Computed values

MnNiN (P2_12_12, No. 18), 2 + 2 superlattice by SevenNet-0 (machine-learned potential) → ΔHf -0.12 eV per atom
Au2MnRhS4 (P2/c, No. 13), 2 + 2 superlattice by PBEsol → ΔHf -0.37 eV per atom